Calculated properties

At the BEEF-vdW, on RPBE's structures level, the (0001) face of Ni2Si3 (P63/mmc) (slab: large) shows an adsorption energy of S by BEEF-vdW of -1.36 eV.
At the BEEF-vdW, on RPBE's structures level, the (100) face of Cu24Al5 (I-43m) shows an adsorption energy of S by BEEF-vdW of -1.56 eV.
According to BEEF-vdW, on RPBE's structures, the (111) face of Cu6Al5 (Cmmm) has an adsorption energy of S by BEEF-vdW of -1.53 eV.
According to BEEF-vdW, on RPBE's structures, the (112) surface of ScCu3 (I4/mmm) has an adsorption energy of S by BEEF-vdW of -2.64 eV.